Simulation summary

Within r²SCAN+rVV10 with HSE06 band edges, Ga2AsP(112) [zincblende (110)] with a Ge(110) overlayer, coincidence cell 2 (remark: not checked against measurements) is found to have a conduction band offset (film relative to the substrate) of -0.29 eV.
P-type carriers in calcium orthostannate (Ca2SnO4) (Cmce) was studied in HSE06+SOC, where its Seebeck coefficient at 600 K and a carrier concentration of 1e+18 cm⁻³ equals 835 μV/K, its Seebeck coefficient at 600 K and a carrier concentration of 1e+19 cm⁻³ equals 637 μV/K, its Seebeck coefficient at 600 K and a carrier concentration of 1e+20 cm⁻³ equals 439 μV/K and its Seebeck coefficient at 600 K and a carrier concentration of 1e+21 cm⁻³ equals 246 μV/K.
Within r²SCAN with HSE06 band edges, Ge on B's site in LaSiBO5 (P31) (in the growth that favours it most) is found to have a defect formation energy ΔHD,q (q = +1, EF = EV) of -1.84 eV.
Within r²SCAN+rVV10, HgCdS2 (Pmn21) is found to have an EFG tensor eigenvalue Vzz for Hg of 1.16 ×10²¹ V/m², a Hg-site field-gradient asymmetry parameter of 0.46, an unsigned quadrupole coupling constant (QCC) of Hg of 10.9 MHz and a highest Hg NQR frequency of 5.62 MHz.
Diffusion of Si-site N via Si vacancies in silicon carbide (SiC) (F-43m) (3C, q=-1, unpaired electrons: 2) was studied in HSE06 hybrid DFT, where its migration barrier in all three dimensions equals 6.09 eV and its highest saddle-point energy for solute jumps equals 6.09 eV.
Mn2Pd9Bi (P4/mmm) was studied in r²SCAN+SOC, where its mL(Mn) with spins along the c direction equals 0.013 Bohr magnetons and its Mn orbital moment for magnetization along the a axis equals 0.016 Bohr magnetons.
Within r²SCAN+SOC, YCoIr (Imma) is found to have an Y orbital moment for magnetization along the a axis of -0.010 Bohr magnetons, a Co orbital moment for magnetization along the a axis of 0.119 Bohr magnetons, an Ir orbital moment for magnetization along the a axis of 0.059 Bohr magnetons, a mL(Y) with spins along the c direction of -0.025 Bohr magnetons and a mL(Ir) with spins along the c direction of 0.047 Bohr magnetons.
Within r2SCAN meta-GGA, Hf2NiPt (Amm2) is found to have an EFG tensor eigenvalue Vzz for Pt of 35.4 ×10²¹ V/m² and a Pt-site field-gradient asymmetry parameter of 0.14.
A S-on-O substitution (S_O) in strontium selenite (SrSeO3) (P21/c) (at (0.35, -0.06, 0.77), Wyckoff 4e, for the growth condition that minimizes the defect's E_f) was studied in r²SCAN+rVV10 with HSE06 band edges (remark: further charges may be stable), where its defect formation energy ΔHD,q (q = +3, EF = EV) equals 1.64 eV.
ScRu3Al2 (Cmmm) was studied in r2SCAN meta-GGA, where its b* coordinate in CIELAB colour space equals -1.
beta-Li2SO4 (P21/c) (at 300 K) was studied in r2SCAN meta-GGA, where its lattice thermal conductivity along the a axis within a single 100 nm grain equals 3.3 W/(m K), its intragranular κ_lat along the b axis (grain size 100 nm) equals 4.8 W/(m K) and its intragranular κ_lat along the c axis (grain size 100 nm) equals 3.3 W/(m K).
Within r2SCAN meta-GGA, CeSnOS2 (P4/nmm) is found to have an imaginary part of the dielectric constant due to interband transitions at 3 eV of 7.8 and an imaginary part of the dielectric constant due to interband transitions at 5 eV of 6.2.